Simulation summary

BaSrRhAs (No. 38)
functional: r2SCAN+rVV10
mean Ba Bader volume: 28.6 Å^3
mean Sr Bader volume: 20.8 Å^3
mean Rh Bader volume: 30.0 Å^3
mean As Bader volume: 31.8 Å^3

Fe3Sn (Pm-3m)
functional: r2SCAN
iron 3d occupation number per atom: 6.8
occupied Fe 3d band center relative to the Fermi level: -2.77 eV
tin 5s occupation number per atom: 1.5
occupied Sn 5s band center relative to the Fermi level: -8.73 eV
tin 5p occupation number per atom: 3.3
occupied Sn 5p band center relative to the Fermi level: -4.21 eV

NiRhTaO6 (P42nm)
functional: r2SCAN+U
separation of the two highest valence bands in the VBM spin channel: 0.03 eV

Ba4PbZr3O12 (No. 229)
functional: r2SCAN shifted to the HSE06 gap
direct-transition absorption onset at α = 10 × 10⁴ cm⁻¹: 4.99 eV
linear absorption coefficient (direct transitions, 589 nm): 0.00 per μm
η_max of an ideal 0.5 μm thick solar cell (direct transitions only): 0.0 %

Tl2BaP4O12 (I-4)
functional: r2SCAN
average net Bader charge per Tl atom: 0.86 e
average net Bader charge per Ba atom: 1.71 e
average net Bader charge per P atom: 3.85 e
average net Bader charge per O atom: -1.57 e

Mn2CoAl2B2 (No. 65)
functional: r2SCAN
shear modulus μ: 137 GPa
modulus of elasticity in tension: 313 GPa
Poisson coefficient: 0.14
density: 5.72 g/cm^3
bulk modulus B: 145 GPa
universal elastic anisotropy (AU): 0.27

Cu4Sn2S5 (No. 166)
functional: r2SCAN
reflectance at a wavelength of 450 nm: 44 %
reflectance at a wavelength of 550 nm: 41 %
reflectance at a wavelength of 633 nm: 33 %
reflectance at a wavelength of 650 nm: 32 %

Y3IrGa3Ge2 (P-62m)
functional: r2SCAN
DOS(EF) (with SOC): 0.23 per eV per atom

ScCu3Si2 (No. 71)
functional: r2SCAN
volume: 14.1 Å^3/atom

La2Cu4AgGe3 (No. 115)
functional: r2SCAN
elastic stiffness constant C11: 167 GPa
elastic stiffness constant C12: 46.9 GPa
elastic stiffness constant C13: 82.1 GPa
elastic stiffness constant C33: 140 GPa
elastic stiffness constant C44: 47.5 GPa
elastic stiffness constant C66: 36.2 GPa

Ca3AgGe3 (No. 63)
functional: r2SCAN
volume: 23.6 Å^3/atom

Sr2MgPd4Si3 (No. 115)
functional: r2SCAN
bulk modulus B: 95 GPa

Y2BiSbO8 (No. 65)
functional: r2SCAN + spin-orbit coupling
hole-band spin splitting: 0.00 meV
k-linear spin-splitting coefficient of the valence band: 0.00 eV Å
energy separation of the spin-split conduction bands: 0.00 meV
conduction band spin splitting parameter αc: 0.00 eV Å

V6Cr5Co (No. 71)
functional: r2SCAN
μ0M: 0.16 T
spin polarization at EF: -55 %

LaSc2Ir2 (No. 139)
functional: r2SCAN
volume: 22.0 Å^3/atom

NaGaH3 (No. 14)
functional: r2SCAN
gallium 4s occupation number per atom: 1.0
centre of gravity of the occupied Ga 4s states with respect to the top of the valence band: -6.59 eV
gallium 4p occupation number per atom: 2.3
centre of gravity of the occupied Ga 4p states with respect to the top of the valence band: -1.86 eV
hydrogen 1s occupation number per atom: 1.2
centre of gravity of the occupied H 1s states with respect to the top of the valence band: -2.91 eV